Calculated properties

formula, space group, case, theory, result
triclinic RuAs4, P-1, -, r2SCAN meta-GGA, magnetic moment 0.00 μB per atom
orthorhombic Al4SbAs3, Pmn21, -, HSE06 hybrid DFT, calculated least direct gap 2.01 eV
cubic ruthenium ditelluride, -, "temperature: 600, bands: hse06, carriers: holes, doping: 21", "AMSET (r2SCAN's bands fitted to HSE06's, with spin-orbit coupling)", mobility of holes at 600 K by AMSET 32 cm²/(V s); mobility of holes at 600 K by AMSET along the second-best axis 32 cm²/(V s); share of polar phonons in the pure crystal's scattering of holes at 600 K 94 %; rate at which polar phonons scatter holes in the pure crystal at 600 K 47.4 per ps; mobility with 10²¹ holes per cm³ at 600 K by AMSET 57 cm²/(V s); conductivity with 10²¹ holes per cm³ at 600 K by AMSET 9134 S/cm
tetragonal MgAl2S4 (magnesium thioaluminate), I-4, temperature: 300, HSE06 hybrid DFT, lattice thermal conductivity in its best direction at 300 K by the Boltzmann equation in HSE06 15.51 W/(m K); mean lattice thermal conductivity with one isotope of each element at 300 K by the Boltzmann equation in HSE06 13.15 W/(m K); share of the heat-carrying phonons' scattering that is by four-phonon collisions at 300 K by the Boltzmann equation in HSE06 6.9 %; free path beyond which half of the heat is carried at 300 K by the Boltzmann equation in HSE06 97.1 nm; lattice thermal conductivity along a at 300 K by the Boltzmann equation in HSE06 11.73 W/(m K); lattice thermal conductivity along b at 300 K by the Boltzmann equation in HSE06 11.73 W/(m K)